Computed values

| formula | space group | case | theory | remark | ΔEf [eV] |
|---|---|---|---|---|---|
| PtPd3Ga4 | R3 | neutral vacancy on the Pd sublattice (V_Pd), supercell size: 32 atoms, reference: pure elements | HSE | doubtful: it includes the strain energy of another functional's geometry | 1.95 |
| MgPb3S4 | R-3m | neutral vacancy on the Pb sublattice (V_Pb) (site 2 of 2), supercell size: 32 atoms, reference: pure elements | PET-OMat-S (machine-learned potential) | - | 1.98 |
| AuCu4In | F-43m | neutral Au-on-In antisite, 24-atom cell, from the pure elements | WC | doubtful: it includes the strain energy of another functional's geometry | 0.31 |
| ZrSn4S4Se6 | P3m1 | neutral vacancy on the Se sublattice (V_Se) (site 5 of 6), supercell size: 45 atoms, reference: pure elements | r²SCAN+rVV10 | - | 3.28 |
| NaBiHf2O6 | C2/m | neutral Na-on-Hf antisite (Na_Hf), supercell size: 30 atoms, reference: pure elements | HSE | doubtful: it includes the strain energy of another functional's geometry | 8.37 |
| SrRh6GeAs3 | P-6m2 | neutral vacancy on the Rh sublattice (V_Rh) (12-fold site), supercell size: 33 atoms, reference: pure elements | r²SCAN | - | 1.10 |
| Ni | Fm-3m | neutral B interstitial, 27-atom cell, from the pure elements | MACE-MPA-0 (machine-learned potential) | - | 0.19 |
| BaCuSi | P213 | neutral Cu-on-Si antisite (Cu_Si), supercell size: 24 atoms, reference: pure elements | rev-vdW-DF2 | doubtful: it includes the strain energy of another functional's geometry | 0.64 |
| PtSbAs | P213 | neutral Sb-on-As antisite (Sb_As), supercell size: 48 atoms, reference: pure elements | r²SCAN | - | 0.30 |
| ordered In0.25Ga0.125Al0.625N | Cm | neutral vacancy on the N sublattice (V_N) (site 8 of 8), supercell size: 32 atoms, reference: pure elements | PET-OMat-S+D3(BJ) (machine-learned potential) | - | 3.77 |
| FeCo2 | R3m | neutral Co-on-Fe antisite (Co_Fe) (6-fold site), 24-site supercell, μ_Fe at the Fe-rich limit | GAM | doubtful: it includes the strain energy of another functional's geometry | -0.36 |
| As8Te3 | C2/m | neutral vacancy on the As sublattice (V_As) (site 4 of 4), 33-site supercell, μ_Te at the Te-rich limit | r²SCAN+D3(BJ) | - | 1.69 |
| Cd4Zn2Se5Te | Cm | neutral vacancy on the Cd sublattice (V_Cd) (site 4 of 4), supercell size: 36 atoms, reference: pure elements | GGA-PBEsol | - | 2.96 |
| Al2NP | Pmn21 | neutral O interstitial (O_i), supercell size: 32 atoms, reference: pure elements | HSE | doubtful: it includes the strain energy of another functional's geometry | -2.50 |
| ZnO | P3m1 | neutral H interstitial, 30-atom cell, O-rich | AM05 | doubtful: it includes the strain energy of another functional's geometry | 1.30 |
| alpha-niobium dioxide | - | neutral H interstitial (H_i), 48-site supercell, μ_O at the O-rich limit | r²SCAN | - | 0.93 |